DFT results

When CsCl-type CoSi (Pm-3m) is calculated with MS2, the N(E) within ~0.2 eV of EF is 0.166 states/eV per atom, the average Fermi velocity is 6.921 10⁵ m/s, the electron spin polarization in an energy window around EF is 9.05 % and the maximum spin magnetic moment on a single atom is 0.928 μ_B. When MgInAlO4 (R3m) (+1.2% uniaxial strain along [0001]) is calculated with PBEsol, the average electron effective mass is 0.30 m0.